Calculated properties

Mg2Ti4CN [#164], uniaxially strained by -3% along [0001]
functional: r2SCAN meta-GGA
volume: 14.7 Å³/atom

Be3ZnTe3S [Imm2], Cm order with 42% unlike pairs
functional: r2SCAN meta-GGA
hole mass (harmonic mean over directions): 0.317 m_e
energy relative to the R3m order: 5.389 meV/atom

Rb2InBiCl6 [#146]
functional: DFT (PBEsol)
volume: 34.2 Å³/atom

TaWV2S8 [#156]
functional: DFT-LDA
remark: doubtful: it includes the strain energy of another functional's geometry
formation energy: -1.06 eV/atom

Sc3BiSeO5 [P21/m]
functional: DFT (PBEsol)
hole mass (harmonic mean over directions): 0.507 m_e

SrPb2Te3 [P-3m1]
functional: PET-OMat-S (machine-learned potential)
bulk modulus: 37 GPa

BaZn2Bi2 [#139], uniaxially strained by +0.5% along [110]
functional: MACE-MPA-0 (machine-learned potential)
volume: 29.1 Å³/atom

Ta8Nb3 [#12]
functional: DFT (PBEsol)
density of states within about 0.4 eV of the Fermi level: 1.333 states/eV per atom

PtZnC4N4 [P42/mcm], at 3 GPa
functional: SCAN+rVV10
computed band gap: 3.88 eV

CuC2N3 [Cmcm], +2% uniaxial strain along [001]
functional: DSH
computed smallest direct gap: 5.364 eV

Pd2CuSb [#71]
functional: r2SCAN meta-GGA
density of states within about 0.4 eV of the Fermi level: 0.424 states/eV per atom

CS2 [#136]
functional: rVV10
remark: doubtful
hole mass (harmonic mean over directions): 1.017 m_e

C5FeSe5 [#15]
functional: r2SCAN+rVV10
volume: 24.6 Å³/atom

Na2H11PO8 [#31], uniaxially strained by -1.5% along [100]
functional: PET-OMat-S+D3(BJ) (machine-learned potential)
remark: without LO-TO splitting
highest zone-center phonon: 3511 cm-1

CsBaAs [P-62m]
functional: SevenNet-0 (machine-learned potential)
remark: doubtful: the cell is unstable against strain in DFT
elastic constant C11: 3.14 GPa
elastic constant C12: 32.69 GPa
elastic constant C13: 11.76 GPa
elastic constant C33: 15.39 GPa
elastic constant C44: 4.64 GPa

Cr2MoVN4 [#187], under biaxial strain of -2.25% in the (0001) plane
functional: MACE-MPA-0 (machine-learned potential)
energy relative to the unstrained cell: 15.27 meV/atom
mean in-plane stress, positive in tension: -12.67 GPa